Computed values

[HISS] Nb3Co8Zn [P3m1] (remark: doubtful: it relaxed to a cell whose proportions differ from the given one's by over 8%): total magnetic moment per atom = 1.36 Bohr magnetons per atom
[r2SCAN] LaSiO [R-3m]: formation energy = -2.34 eV atom⁻¹
[HSE06] Hf6Zn4InPb [I4/mmm], +1% biaxial strain in the (001) plane: DOS near EF (about ±0.4 eV) = 0.561 states/eV per atom, total energy per atom referenced to zero strain = 1.802 meV/atom, mean in-plane stress σ∥ (positive = tensile) = 1.479 GPa
[LDA] SiH8 [I-4m2], at 0.5 GPa (remark: without LO-TO splitting): highest-frequency Γ mode without LO–TO splitting = 4053 cm⁻¹
[HSE06] Cs2PdF3Br [Amm2], -1.5% biaxial strain in the (001) plane: calculated electronic band gap = 3.43 eV
[r2SCAN+rVV10] YIr2Ge2 [P4/nmm]: DOS near EF (about ±0.2 eV) = 0.424 states/eV per atom
[r2SCAN+D3(BJ)] Hf3VS4Se4 [P-3m1]: atomic volume = 22.6 Å3/atom
[PBEsol] Sc2InGa2N5 [P-1], P-1 order with 56% unlike pairs: D_calc = 6.359 g/cm3, mean distance to the closest neighbouring atom = 2.136 Å, lattice constant a = 5.382 Å, b = 5.439 Å, c-axis lattice parameter = 8.189 Å
[HSE06] Cd2HgBeTe4 [Cm]: D_calc = 6.191 g/cm3, mean distance to the closest neighbouring atom = 2.643 Å, lattice constant a = 14.83 Å, b = 4.448 Å, c-axis lattice parameter = 7.787 Å, lattice angle β of the conventional cell = 99.38 degrees
[SevenNet-l3i5 (machine-learned potential)] Ba3InO4F [I4/mcm]: bulk modulus B0 = 68 GPa
[WC] SnGeSi6 [I-4], -1.2% biaxial strain in the (100) plane: calculated Eg^dir = 0.351 eV
[r2SCAN] Na4CdAs2 [R-3m], +2.4% biaxial strain in the (0001) plane, other dimensions held: electron effective mass m* = 0.18 m₀